Simulation summary

| Formula | Case | Theory | Remark | Net s spin on the atom (in its PAW sphere) [electrons] | Net p spin on the atom (in its PAW sphere) [electrons] |
|---|---|---|---|---|---|
| amorphous InGaZnO4 | O atom (neighbours Ga at 1.81 Å (which has 4 O), Zn at 1.95 Å (4 O), In at 2.06 Å (4 O); 2.67 Å from the defect) at an O vacancy (charge +1; the missing O was bonded to 2 In and 1 Zn; nearest metals In at 1.9 Å, In at 1.9 Å, Zn at 2.9 Å, Zn at 3.4 Å and Ga at 3.6 Å) | r2SCAN meta-GGA | a learned potential made the glass; this form is never the stable one in HSE06 | 0.005 | 0.068 |